First-principles data

rev-vdW-DF2 gives a parallel bilayer of WSe2 in AbA BcB stacking (sites lettered from the bottom, anions in capitals, doped by two symmetric gates, carriers at 300 K, atoms held fixed) (remark: not checked against measurements; rough if the carriers fill a light pocket) a Fermi energy minus valence-band-edge energy at a sheet hole density of 3×10¹³ cm⁻² of -45 meV, a Fermi energy minus valence-band-edge energy at a sheet hole density of 1×10¹³ cm⁻² of 2 meV, a Fermi energy minus valence-band-edge energy at a sheet hole density of 0.3×10¹³ cm⁻² of 40 meV, a Fermi level position with respect to the CBM for 0.3×10¹³ electrons/cm² of -69 meV, a Fermi level position with respect to the CBM for 1×10¹³ electrons/cm² of -36 meV and a Fermi level position with respect to the CBM for 3×10¹³ electrons/cm² of -1 meV. rev-vdW-DF2 with spin-orbit coupling gives a 0°-aligned H-MoTe₂ homobilayer with the top layer's anions over the bottom layer's cations (AbA BcB) (site letters run upward, cations lowercase and anions uppercase, doped between two symmetric gate electrodes, Fermi statistics at 300 K, nuclei fixed) (remark: not checked against measurements; rough if the carriers fill a light pocket) a Fermi energy minus valence-band-edge energy at a sheet hole density of 3×10¹³ cm⁻² of -39 meV, a Fermi energy minus valence-band-edge energy at a sheet hole density of 1×10¹³ cm⁻² of -5 meV, a Fermi energy minus valence-band-edge energy at a sheet hole density of 0.3×10¹³ cm⁻² of 28 meV, a Fermi level position with respect to the CBM for 0.3×10¹³ electrons/cm² of -73 meV, a Fermi level position with respect to the CBM for 1×10¹³ electrons/cm² of -39 meV and a Fermi level position with respect to the CBM for 3×10¹³ electrons/cm² of -5 meV.